Computed values

- Si(100)-p(2×2) (clean, buckled dimers), Si atom (in C3H9Si; bonded to 3 C, and to Si of the surface) of the adsorbed product of the step SiMe3Cl → SiMe3* + Cl*, coverage 0.85 × 10¹⁴ cm⁻²: r2SCAN ΔSCF on r2SCAN+rVV10 geometries (remark: its lab check passed, but had no case like this; the product may have lower forms) E<sub>B</sub>(Si 2p3/2) (adsorbate-free surface E<sub>vac</sub> = 0, calibrated to one experimental line) 104.82 eV, silicon 2p3/2 core-electron binding energy shift (ΔCEBE) from the same level in the substrate 0.58 eV, Si 2p3/2 initial-state shift vs. the substrate line -0.50 eV, core-hole screening contribution to the Si 2p3/2 BE shift relative to the substrate signal 1.08 eV
- α-cristobalite SiO2(101) with 4.9 NH2 per nm², surface Si atom (bonded to 3 O and N; 1.5 Å below the surface's top heavy atom; one of 4 alike): HSE06 ΔSCF on r2SCAN+rVV10 geometries (remark: its lab check passed, but had no case like this; one of several forms of this termination; the surface is metastable, as it has a lower form) Si 2p3/2 binding energy (referenced to the vacuum level, calibrated to one measured line) 106.85 eV, silicon 2p3/2 core-electron binding energy shift (ΔCEBE) from the same level in the substrate -0.19 eV